Compound & Space group & Case & Theory & Remark & Result \\
\hline
bare Ru(0001) & - & isopropoxodimethylaluminium adsorbed on a full inhibitor layer of acetic acid (bound by AcOH → C2H3O2* + ½ H2; 7.6 per nm²), 1.57 nm² cell & transition-state theory on optB88-vdW//r²SCAN+rVV10 & not checked against measurements; the inhibitors move aside, over an unknown barrier; with estimated vibrations & Arrhenius E$_{des}$ for intact molecular desorption at 250 °C 1.04 eV; log10 of the molecular desorption rate constant in s⁻¹ at 150 °C 7.2; log10 of the molecular desorption rate constant in s⁻¹ at 250 °C 9.6; log10 of the molecular desorption rate constant in s⁻¹ at 350 °C 11.2 \\
monoclinic HfO2 & P21/c & C on O's site, on the O site with 3 Hf neighbours at a mean 2.08 Å, net spin 0 μB at charge +6 and 1 μB at charge +5 & HISS & it has rearranged away from the named sites; one charge is never the lowest (negative U); an unsure charge correction; other motions may carry the capture; such barriers missed their lab check, and real ones can be far lower & Marcus-theory energy barrier to electron capture, initial charge +6 0.18 eV \\
reaction HfCl(NH$_2$)$_3$⁺(g) → Hf(NH$_2$)$_3$⁺(g) + Cl(g) & - & - & ωB97M-V//ωB97X-D3(BJ) & not checked against measurements & E$_{diss}$ at 0 K 2.51 eV \\
one Au atom on free-standing monolayer 1H-MoSe2 with a vacancy of one Mo and three of its Se neighbours (cut from the upper face) & - & - & HSE06+rVV10 on r²SCAN+rVV10 geometries & not checked against measurements; a trap on the path costs more to leave; from below, a trap on the path costs more to leave; leaving the opening costs more; this method shows no barrier at that structure & energy barrier for penetration through the sheet from below, measured from the landing site -0.03 eV \\
ZrO$_2$ in the tetragonal P42/nmc structure with Yb replacing 18.8% of the cations, charge-balanced by vacancies on 4.69% of the O sites & - & stress-free, one quasi-random Zr26Yb6O61 cell & LDA & not checked against measurements; nearer to cubic than to tetragonal & short lattice constant of the pseudocubic cell 5.069 Å; intermediate pseudo-cubic cell parameter 5.070 Å; long-axis lattice parameter of the pseudocubic cell 5.072 Å \\
XeF$_2$ on AlN(0001) with 75% of top Al sites capped by NH$_2$ and 25% by NH$_3$ & - & coverage 1.00 per nm², intact & rev-vdW-DF2//r²SCAN+rVV10 & not checked against measurements; the slab has an unscreened polarization field; at best metastable, as a reacted form is lower in r2SCAN+rVV10 & adsorption energy (negative if bound) -0.26 eV \\
model SiOCH: methylated a-SiO$_2$, 2.8 Si-CH$_3$ nm⁻², 1.4 OH nm⁻² & - & reaction O-H* + Hf(NMe2)4 → O-Hf(NMe2)3* + HNMe2 (Hf(NMe2)4 = tetrakis(dimethylamido)hafnium) at a full inhibitor layer of butylphosphonic acid (bound by BuPO3H2 + OH* → PC4H10O3* + H2O; 0.7 per nm²), 1.45 nm² cell, gas at 10 Pa & transition-state theory on rev-vdW-DF2//r²SCAN+rVV10 & not checked against measurements; from a constrained structure, not a true saddle; one patch of a glass that a learned potential made; the slab may have a lower form; the top may be a constrained point on the way into the layer; with estimated vibrations & log₁₀ of the net reaction rate per surface site (s⁻¹) at 150 °C, side reactions ignored -3.5; log₁₀ of the net reaction rate per surface site (s⁻¹) at 250 °C, side reactions ignored -3.8; log₁₀ of the net reaction rate per surface site (s⁻¹) at 350 °C, side reactions ignored -4.1 \\
(2×1)-reconstructed Si(100) carrying one H on every dimer atom & - & etch step (*Si)2(*SiH)SiF + HF(g) + NH3(g) → (*Si)(*SiH)SiF2 + *SiH + NH3(g) (HF breaking the Si-Si back bond, with NH3 as the proton's relay), 1.18 nm² cell & transition-state theory on HSE06-D3(BJ)//r²SCAN+rVV10 & r2SCAN+rVV10 missed its lab check on barriers & log10 of the first-order rate constant in s⁻¹ for reaction of the adsorbed reactant at 25 °C -2.4; log10 of the first-order rate constant in s⁻¹ for reaction of the adsorbed reactant at 250 °C 4.0; log10 of the first-order rate constant in s⁻¹ for reaction of the adsorbed reactant at 600 °C 7.4 \\